DFT results

Task: estimate the transition-state theory on rev-vdW-DF2//r2SCAN+rVV10 (no better than guessing on published processes) result for the initial uptake of tricarbonyl(trimethylenemethane)ruthenium after the inhibitor 1-hexyne (100 Pa; a layer with a one-molecule gap in each cell wherever it stays) on bare Ru(0001) versus methylated amorphous SiO2 (a model of SiOCH), with 2.8 Si-CH3 and 1.4 OH per nm² (precursor at 10 Pa) (remark: this method missed its lab check on sticking probabilities; first steps on ideal surfaces, not a film's selectivity; one patch of a glass that a learned potential made; the slab may have a lower form; this approach missed its lab check on selectivity; uptake on Ru(0001) is rough; uptake on SiOCH may be too low).
Answer: log10(R_Ru(0001)/R_SiOCH) for uptake at 150 °C -23.2